1. ordered Al0.5Ga0.5F3 in R-3: revPBE+D3(BJ) mixing enthalpy with respect to R-3c GaF3 and R-3c AlF3 6.993 meV atom⁻¹